## the reaction Ru(acac)3* + H* → Ru(acac)2* + Hacac* on Ru(0001), Hacac: acetylacetone (enol), acac: acetylacetonate
harmonic transition-state theory on RPBE//rev-vdW-DF2 results
remark: an adsorbed state has a lower form, perhaps behind a barrier; only an estimate, as no saddle converged
log10 of the forward rate constant in s⁻¹ (200 °C, per site at unit coverages): 3.4
log10 of the forward rate constant in s⁻¹ (300 °C, per site at unit coverages): 5.1
log10 of the forward rate constant in s⁻¹ (400 °C, per site at unit coverages): 6.3

## reaction MoH2Cp2* + H* → MoHCp2* + H2* on Mo(110) precovered with 4.6 H per nm², surface cell area 1.75 nm²
harmonic transition-state theory on optB88-vdW//rev-vdW-DF2 results
remark: the same calculation in rev-vdW-DF2 missed its lab check on clean surfaces' barriers; only an estimate, as no saddle converged; may be too fast, as any rise to the separated fragments isn't counted
log10 of the forward rate constant in s⁻¹ (200 °C, per site at unit coverages): -11.1
log10 of the forward rate constant in s⁻¹ (300 °C, per site at unit coverages): -6.9
log10 of the forward rate constant in s⁻¹ (400 °C, per site at unit coverages): -3.9

## elementary step IrF6* + H* → IrF5* + HF* on Ir(211)
harmonic transition-state theory on RPBE//rev-vdW-DF2 results
remark: only an estimate, as no saddle converged
log10 of the forward rate constant in s⁻¹ (200 °C, per site at unit coverages): 1.1
log10 of the forward rate constant in s⁻¹ (300 °C, per site at unit coverages): 3.5
log10 of the forward rate constant in s⁻¹ (400 °C, per site at unit coverages): 5.1
log10 of the backward rate constant in s⁻¹ (300 °C, per site at unit coverages): -0.7

## CF3C(O)2CC(CF3)O(a) → CC(CF3)O(a) + CF3C(O)O(a) on the rhodium (211) surface
harmonic transition-state theory on rev-vdW-DF2 results
remark: this method missed its lab check on barriers
log10 of the forward rate constant in s⁻¹ (200 °C): 10.3
log10 of the forward rate constant in s⁻¹ (300 °C): 10.8
log10 of the forward rate constant in s⁻¹ (400 °C): 11.2
log10 of the backward rate constant in s⁻¹ (300 °C, per site at unit coverages): -6.8

## the reaction CCHCHC* → CHCHC* + C* on Si-terminated C49-TiSi2(021) (axes a < c < b)
harmonic transition-state theory on optB88-vdW//rev-vdW-DF2 results
remark: the same calculation in rev-vdW-DF2 missed its lab check on barriers
log10 of the forward rate constant in s⁻¹ (200 °C): -0.6
log10 of the forward rate constant in s⁻¹ (300 °C): 1.8
log10 of the forward rate constant in s⁻¹ (400 °C): 3.5
log10 of the backward rate constant in s⁻¹ (300 °C, per site at unit coverages): -2.9

## elementary step SiCl3OH* → SiCl2OH* + Cl* on Si-terminated MoSi2(10-11) (hexagonal phase)
harmonic transition-state theory on optB88-vdW//rev-vdW-DF2 results
remark: the same calculation in rev-vdW-DF2 missed its lab check on barriers
log10 of the forward rate constant in s⁻¹ (200 °C): 1.4
log10 of the forward rate constant in s⁻¹ (300 °C): 3.2
log10 of the forward rate constant in s⁻¹ (400 °C): 4.5
log10 of the backward rate constant in s⁻¹ (300 °C, per site at unit coverages): -4.0
log10 of the reaction probability per collision from the gas (300 °C): -8.1

## reaction Hf(N(CH3)2)N* + H* → HfN* + HN(CH3)2* on Hf/N-terminated HfN(100)
harmonic transition-state theory on optB88-vdW//rev-vdW-DF2 results
remark: the same calculation in rev-vdW-DF2 missed its lab check on barriers; the program warned about an electronic state; the saddle is only one stage's, and another may be higher; DFT didn't follow the whole path
log10 of the forward rate constant in s⁻¹ (200 °C, per site at unit coverages): -8.1
log10 of the forward rate constant in s⁻¹ (300 °C, per site at unit coverages): -4.3
log10 of the forward rate constant in s⁻¹ (400 °C, per site at unit coverages): -1.6
log10 of the backward rate constant in s⁻¹ (300 °C, per site at unit coverages): 7.0